Calculated properties

## Er5Os3Ag2 (space group P4/mmm)
DFT (r2SCAN) results
crystallographic density D$_{x}$: 13.13 g/cc
Fermi-level density of states: 0.391 per eV per atom

## orthorhombic KSc$_{8}$B$_{12}$ (potassium scandium boride) (space group #51)
DFT-PBEsol results
crystallographic density D$_{x}$: 2.94 g/cc
decomposition energy (negative if stable): 64 meV per atom
Fermi-level density of states: 0.49 per eV per atom

## monoclinic Cs$_{7}$Ga$_{9}$S$_{16}$ (cesium gallium sulfide) (space group #3)
r2SCAN+rVV10 results
crystallographic density D$_{x}$: 3.62 g/cc
decomposition energy (negative if stable): 68 meV per atom
E$_{coh}$ per atom: 3.71 eV per atom

## orthorhombic Ba-Pt-In compound BaPtIn (space group #62)
r2SCAN+rVV10 results
crystallographic density D$_{x}$: 9.48 g/cc
decomposition energy (negative if stable): 2 meV per atom
E$_{coh}$ per atom: 4.47 eV per atom
Fermi-level density of states: 0.62 per eV per atom

## orthorhombic Cu$_{3}$PSe$_{4}$ (space group #31)
DFT (r2SCAN) results
crystallographic density D$_{x}$: 5.48 g/cc
decomposition energy (negative if stable): -18 meV per atom
E$_{coh}$ per atom: 3.36 eV per atom

## orthorhombic Zn$_{2}$Pt$_{2}$W$_{3}$MoS$_{16}$ (space group #35)
r2SCAN+rVV10 results
crystallographic density D$_{x}$: 4.56 g/cc
decomposition energy (negative if stable): 259 meV per atom
E$_{coh}$ per atom: 4.48 eV per atom

## hcp Cd (space group #194), NSP calculation
DFT (r2SCAN) results
crystallographic density D$_{x}$: 8.44 g/cc
E$_{coh}$ per atom: 1.07 eV per atom
Fermi-level density of states: 0.229 per eV per atom
observed: Cd (P63/mmc): cohesive energy 1.16 eV per atom (sublimation energy); Cd (distorted hcp, P63/mmc): density 8.64 g/cm³

## trigonal Ti$_{2}$TcNiCuGa (space group #156)
DFT (r2SCAN) results
crystallographic density D$_{x}$: 7.85 g/cc
decomposition energy (negative if stable): 44 meV per atom
E$_{coh}$ per atom: 4.95 eV per atom
Fermi-level density of states: 0.58 per eV per atom

## hexagonal Li$_{2}$MgO$_{2}$ (lithium magnesium oxide) (space group #194)
r2SCAN+rVV10 results
crystallographic density D$_{x}$: 2.50 g/cc
decomposition energy (negative if stable): 99 meV per atom
E$_{coh}$ per atom: 4.47 eV per atom

## triclinic Y$_{13}$C$_{62}$ (yttrium carbide) (space group #2)
DFT-PBEsol results
crystallographic density D$_{x}$: 3.72 g/cc
decomposition energy (negative if stable): 28 meV per atom
Fermi-level density of states: 0.19 per eV per atom

## Zr3Ge2N2 (space group R-3m)
DFT (r2SCAN) results
crystallographic density D$_{x}$: 7.00 g/cc
decomposition energy (negative if stable): 221 meV per atom
E$_{coh}$ per atom: 6.08 eV per atom
Fermi-level density of states: 0.24 per eV per atom

## orthorhombic Ra-Al compound RaAl$_{3}$ (space group #63), NSP calculation
DFT (r2SCAN) results
crystallographic density D$_{x}$: 4.59 g/cc
E$_{coh}$ per atom: 3.21 eV per atom
Fermi-level density of states: 0.373 per eV per atom

## CaFeB4 (space group Pbam)
DFT (r2SCAN) results
crystallographic density D$_{x}$: 4.09 g/cc
decomposition energy (negative if stable): 48 meV per atom
E$_{coh}$ per atom: 5.60 eV per atom
Fermi-level density of states: 0.02 per eV per atom

## La6WN8 (space group Fm-3m)
DFT (r2SCAN) results
crystallographic density D$_{x}$: 7.01 g/cc
E$_{coh}$ per atom: 5.98 eV per atom

## triclinic La$_{31}$YCTe$_{23}$ (space group #1)
r2SCAN+rVV10 results
crystallographic density D$_{x}$: 7.01 g/cc
decomposition energy (negative if stable): 65 meV per atom
E$_{coh}$ per atom: 5.05 eV per atom
Fermi-level density of states: 0.42 per eV per atom

## rhombohedral In$_{4}$Ga$_{4}$(TeO$_{6}$)$_{3}$(AsO$_{4}$)$_{2}$ (space group #148)
r2SCAN+rVV10 results
crystallographic density D$_{x}$: 6.40 g/cc
decomposition energy (negative if stable): 177 meV per atom
E$_{coh}$ per atom: 4.36 eV per atom